{"compound": "LaAu2AgAl2", "space_group": "No. 164", "system": "neutral C_{i} center, 24-atom cell", "method": "GGA-PBEsol", "remark": "doubtful: it relaxed to a cell whose proportions differ from the given one's by over 8%", "DOS near E_F (about ±0.4 eV) [states/eV per atom]": 0.426}
{"compound": "Ti3Co2Au3(10-10) slab", "space_group": "No. 189", "system": "5.9 Å film", "method": "HSE", "DOS near E_F (about ±0.2 eV) [states/eV per atom]": 0.553}
{"compound": "CoCu3Al5", "space_group": "No. 119", "method": "EAM (force field)", "remark": "without LO-TO splitting", "highest optical phonon frequency at Γ [cm⁻¹]": 289}
{"compound": "Mg3CdSn2O8", "space_group": "C2/m", "system": "Nb substituting for Sn, 1 in 4", "method": "r²SCAN", "cell spin magnetic moment [Bohr magnetons]": 0.969}
{"compound": "NbV2Cr21", "space_group": "C2/m", "method": "HSEsol", "theoretical bandgap energy [eV]": 0.00}
{"compound": "MgSn5", "space_group": "P-62m", "method": "LDA", "DOS near E_F (about ±0.2 eV) [states/eV per atom]": 0.519}
{"compound": "tetragonal yttrium disilicide", "system": "Sn_{Y} center, 1 in 10", "method": "r²SCAN", "DOS near E_F (about ±0.4 eV) [states/eV per atom]": 0.423}
{"compound": "Cu2SnCl6", "space_group": "No. 146", "system": "Pb_{Cu} center (site 2 of 2), 1 in 8", "method": "LDA", "remark": "doubtful: the moment doesn't fit the electron count, so bands are partly filled on this k-mesh", "theoretical widest band gap in the vicinity of the Fermi level [eV]": 1.767, "theoretical HOMO-LUMO energy gap ΔE_HL [eV]": 0.000}
{"compound": "Ta16Ru2C9", "space_group": "No. 160", "system": "far pair", "method": "SCAN+rVV10", "DOS near E_F (about ±0.4 eV) [states/eV per atom]": 0.394}
{"compound": "La8RuIrPt2", "space_group": "No. 10", "system": "Ag_{Pt} center, 1 in 8", "method": "HSE", "DOS near E_F (about ±0.4 eV) [states/eV per atom]": 0.740}
{"compound": "Ti5Se4", "space_group": "I4/m", "system": "La substituting for Ti (7-fold site), 20% La", "method": "r²SCAN", "DOS near E_F (about ±0.4 eV) [states/eV per atom]": 0.883}
{"compound": "HgSnBi2(11-20) slab", "space_group": "No. 166", "system": "4.4 Å film", "method": "HSE12", "remark": "doubtful: it includes the strain energy of another functional's geometry", "specific surface energy [J m-2]": 0.19}